First-principles data

AgLiZnTe2 in P3m1, fixed NaLiZnTe2 cell / DFT-r2SCAN (remark: without LO-TO splitting) / highest phonon wavenumber at q = 0 (without LO–TO splitting): 303 cm-1
hexagonal BaBr2 in P-62m / DFT-PBEsol (remark: without LO-TO splitting) / highest phonon wavenumber at q = 0 (without LO–TO splitting): 140 cm-1
Cs2SrMg2S4 in C2/m, (001) plane strained biaxially by +0.8% / MACE-MPA-0+D3(BJ) (machine-learned potential) (remark: without LO-TO splitting) / highest phonon wavenumber at q = 0 (without LO–TO splitting): 353 cm-1
chalcopyrite ZnGeSb2, (001) plane strained biaxially by +1.5% / DFT-r2SCAN (remark: without LO-TO splitting) / highest phonon wavenumber at q = 0 (without LO–TO splitting): 222 cm-1
Zn4SSeTe2 in Cm, -1.5% uniaxial strain along [010] / Stillinger-Weber (force field) (remark: without LO-TO splitting) / highest phonon wavenumber at q = 0 (without LO–TO splitting): 412 cm-1
K2MgGeTe4 in I-42m / DFT-r2SCAN (remark: without LO-TO splitting) / highest phonon wavenumber at q = 0 (without LO–TO splitting): 266 cm-1
Ca2LaTaSe6 in R-3 / PET-OMat-S (machine-learned potential) (remark: without LO-TO splitting) / highest phonon wavenumber at q = 0 (without LO–TO splitting): 229 cm-1
Zn2SSe in P3m1, +0.5% biaxial strain in the (0001) plane / DFT-PBEsol (remark: without LO-TO splitting) / highest phonon wavenumber at q = 0 (without LO–TO splitting): 300 cm-1
anti-ThCr2Si2-type La2BiO2 / DFT-HSE06 (remark: without LO-TO splitting) / highest phonon wavenumber at q = 0 (without LO–TO splitting): 440 cm-1
Ti2Ni in I4/mcm / DFT-PBEsol (remark: without LO-TO splitting) / highest phonon wavenumber at q = 0 (without LO–TO splitting): 300 cm-1
YGeNO2 in Imma / DFT-PBEsol (remark: without LO-TO splitting) / highest phonon wavenumber at q = 0 (without LO–TO splitting): 767 cm-1
Cd8S6TeSe in Pm / MACE-MPA-0 (machine-learned potential) (remark: without LO-TO splitting) / highest phonon wavenumber at q = 0 (without LO–TO splitting): 263 cm-1